Computed values

Q: What does B3LYP-D4/C-PCM give for the second intermediate in the aqueous cleavage of the Si-N bond of Si(SiH3)(NH2)2-NHSiH3 (a cluster model of silicon-rich nitride) by HF with H3O⁺ (3 further explicit waters, etchant at 1 mol/L, its parts already together, associative path; at this point: adduct)?
A: The length of the new Si-O bond is 1.669 angstrom and the angle of the new bond relative to the bond to the leaving group is 121 °.

Q: What does HSE06 give for a Cl_O center in monoclinic zirconium dioxide (3-fold Zr-coordinated O site, mean distance 2.09 Å, total magnetic moment 0 μB for q = +1 and 1 μB for q = 0)?
A: The generalized coordinate change ΔQ, charge states +1/0 is 1.72 amu^½ Å and the largest shift in atomic position between the relaxed +1 and 0 charge states is 0.17 angstrom.

Q: What does r2SCAN+rVV10 give for a single antimony adatom on the chlorine-terminated (111) surface of silicon (one chlorine atom per top-layer atom) (remark: not checked against measurements; the adatom is metastable, as it's lower once it enters or rearranges the surface)?
A: The adatom adsorption energy, E_ads = E(slab+atom) − E(slab) − E(atom) is -0.141 eV.

Q: What does r2SCAN ΔSCF on r2SCAN+rVV10 geometries give for a C atom (in C2H6N; bonded to 3 H and N; C-N 1.40 Å) of reacted SiH(NMe2)3 (split into C4H12N2Si (on Ga and O), H (on Ga) and C2H6N (on Ga)) on bare β-Ga2O3(010) (coverage 0.73 per nm²) (remark: its lab check passed, but had no case like this; the surface is metastable, as it has a lower form; other products may be lower)?
A: The C 1s BE (vs. E_vac of the adsorbate-free surface, one-point calibration to experiment) is 291.29 eV.